{"compound": "hydroxylated α-cristobalite SiO2(101) with 4.9 single silanols per nm²", "system": "reaction O-Si(nPr)(OMe)2* + H2O + H2O → O-Si(nPr)(OH)(OMe)* + MeOH + H2O (co-reactant's ligand exchange; following O-H* + Si(nPr)(OMe)3 → O-Si(nPr)(OMe)2* + MeOH; the grafted Si is bonded to one O of the surface), 1.63 nm² surface cell", "method": "r2SCAN+rVV10", "length of the newly formed Si-O bond in the product [Å]": 1.63}
{"compound": "tetragonal (P42/nmc) HfO2:Sc with Sc at a cation-site fraction of 6.25% and compensating V_O at an O-site fraction of 1.56%", "system": "in-plane cell vectors of the polar phase's (111) plane scaled by +2% biaxial strain, own orientation of lowest energy, one special quasi-random Hf30Sc2O63 cell", "method": "r2SCAN+rVV10", "remark": "not checked against measurements; the tetragonal cell is distorted, and is tetragonal only on average", "shortest lattice parameter of the pseudocubic cell [Å]": 5.078, "intermediate-length cell edge in the pseudocubic setting [Å]": 5.078, "longest pseudocubic lattice parameter [Å]": 5.196}